Within DFT (PBE), a neutral N vacancy (site 3 of 4) in TaNb5N6 (Pmm2) (24-atom cell, from the pure elements) is found to have an energy of formation of 4.46 eV.
Within DFT (PBEsol), a neutral missing titanium atom (V$_{Ti}$) in H$_4$TiZr (C2/m) (24-atom supercell, elemental reference states) is found to have an energy of formation of 2.87 eV.
A neutral missing phosphorus atom (V$_{P}$) (next to 3 Al and 1 In) in Al$_2$AsInP$_2$ (P3m1) (24-atom supercell, elemental reference states) was studied in DFT (PBEsol) (remark: doubtful), where its energy of formation equals 3.21 eV.
Within MACE-MPA-0 (machine-learned potential), the neutral Cl vacancy in a sheet of aluminum chloride (AlCl3) (32-atom cell, Al-rich) is found to have an energy of formation of 0.42 eV.
A neutral nickel-on-copper antisite (Ni$_{Cu}$) in CuNi$_2$Zn (Fm$\bar{3}$m) (32-atom supercell, elemental reference states) was studied in SevenNet-0 (machine-learned potential), where its energy of formation equals 0.05 eV.
A neutral O vacancy (5-fold site) in SrTiO3 (Amm2) (30-atom cell, from the pure elements) was studied in MACE-MPA-0+D3(BJ) (machine-learned potential), where its energy of formation equals 5.26 eV.
A neutral native hafnium interstitial (Hf$_{i}$) in Hf$_2$O$_6$Th (P$\bar{3}$1m) (27-atom supercell, elemental reference states) was studied in AM05 (remark: doubtful: it includes the strain energy of another functional's geometry), where its energy of formation equals 3.37 eV.
Within revPBE, a neutral zirconium-on-hafnium antisite (Zr$_{Hf}$) in GeHfO$_8$SiZr (I$\bar{4}$) (48-atom supercell, elemental reference states) (remark: doubtful: it includes the strain energy of another functional's geometry) is found to have an energy of formation of 0.26 eV.
Within DFT (LDA), neutral interstitial lithium (Li$_{i}$) in NbP (niobium phosphide) (I4$_1$md) (phosphorus-rich, 36 atoms/cell) (remark: doubtful: it includes the strain energy of another functional's geometry) is found to have an energy of formation of 0.77 eV.
A neutral missing oxygen atom (V$_{O}$) (site 4 of 4) in LaO$_8$Ta$_2$Y (C2) (24-atom supercell, elemental reference states) was studied in SevenNet-l3i5 (machine-learned potential), where its energy of formation equals 6.78 eV.
Within DFT (PBE), a neutral missing zinc atom (V$_{Zn}$) in beta-As$_2$BaZn$_2$ (I4/mmm) (25-atom supercell, elemental reference states) (remark: doubtful: it includes the strain energy of another functional's geometry) is found to have an energy of formation of 1.34 eV.
A neutral missing zinc atom (V$_{Zn}$) in GeRu$_2$Zn (P4/mmm) (32-atom supercell, elemental reference states) was studied in SevenNet-l3i5 (machine-learned potential), where its energy of formation equals 2.32 eV.
A neutral missing scandium atom (V$_{Sc}$) (site 2 of 2) in AlN$_4$Sc$_3$ (P4/mmm) (32-atom supercell, elemental reference states) was studied in DFT (r2SCAN) (remark: doubtful: it includes the strain energy of another functional's geometry), where its energy of formation equals 9.64 eV.
A neutral missing selenium atom (V$_{Se}$) in a sheet of PtSe$_2$ (platinum diselenide) (platinum-rich, 36 atoms/cell) was studied in DFT (PBEsol), where its energy of formation equals 1.52 eV.
A neutral Se vacancy (next to 3 Cu and 1 Zn) in CuZnSe2 (R3m) (28-atom cell, from the pure elements) was studied in DFT (PBEsol), where its energy of formation equals 1.51 eV.
Within DFT (LDA), a neutral missing silicon atom (V$_{Si}$) (site 2 of 4) in CoNiPt$_2$Si$_4$ (Pm) (32-atom supercell, elemental reference states) (remark: doubtful: it includes the strain energy of another functional's geometry) is found to have an energy of formation of 3.11 eV.
A neutral missing yttrium atom (V$_{Y}$) in L12 In$_3$Y (indium-rich, 32 atoms/cell) was studied in AM05 (remark: doubtful: it includes the strain energy of another functional's geometry), where its energy of formation equals 0.63 eV.
Within DFT (PBE), a neutral Al vacancy (site 1 of 8) in ScHf3Al12 (P4mm) (32-atom cell, from the pure elements) is found to have an energy of formation of 1.96 eV.
A neutral missing molybdenum atom (V$_{Mo}$) in Mo$_2$Si$_6$W (C222) (36-atom supercell, elemental reference states) was studied in rSCAN (remark: doubtful: it includes the strain energy of another functional's geometry), where its energy of formation equals 3.06 eV.
Within SevenNet-0+D3(BJ) (machine-learned potential), a neutral antimony-on-arsenic antisite (Sb$_{As}$) in Al$_2$AsSb (P$\bar{4}$m2) (32-atom supercell, elemental reference states) is found to have an energy of formation of 0.67 eV.
A neutral missing hydrogen atom (V$_{H}$) in HNa$_2$ (P$\bar{3}$m1) (hydrogen-rich, 27 atoms/cell) was studied in PET-OMAD-S (machine-learned potential), where its energy of formation equals 0.43 eV.
A neutral missing phosphorus atom (V$_{P}$) (next to 3 Al and 1 Ga) in AlGa$_2$P$_3$ (P3m1) (24-atom supercell, elemental reference states) was studied in MACE-MPA-0 (machine-learned potential), where its energy of formation equals 3.11 eV.
Within DFT (LDA), a neutral Ag vacancy (next to 8 Ag, 1 Bi, 1 Ga and 2 In) in Ag9InGaBi (P3) (36-atom cell, from the pure elements) (remark: doubtful: it includes the strain energy of another functional's geometry) is found to have an energy of formation of 0.84 eV.
A neutral missing germanium atom (V$_{Ge}$) (site 2 of 5) in Ge$_5$Si$_{11}$ (Pm) (germanium-rich, 32 atoms/cell) was studied in DFT (LDA) (remark: doubtful: it includes the strain energy of another functional's geometry), where its energy of formation equals 3.05 eV.